Task: estimate the MACE-MPA-0 (machine-learned potential) result for Ba3NBi (P63/mmc) (remark: without LO-TO splitting).
Answer: top zone-centre optical mode 321 cm^-1

Task: estimate the MACE-MPA-0+D3(BJ) (machine-learned potential) result for rhombohedral PbSiAs2 (R3m, #160) (biaxial ε∥ = +0.75%, (0001) plane) (remark: without LO-TO splitting).
Answer: top zone-centre optical mode 375 cm^-1